{"compound": "monoclinic ZrO₂", "system": "Ge_Zr–Nb_Zr, charge 0, spin 1/2, about C1 symmetry, nucleus: Ge with 3 O at 1.84 to 1.86 Å, part of the defect and with the most spin", "method": "PBEsol on HSE06 geometries", "remark": "this charge is never the stable one", "quadrupole coupling eQVzz/h of ⁷³Ge [MHz]": 23.1, "net spin on the atom (in its Voronoi cell) [electrons]": 0.419}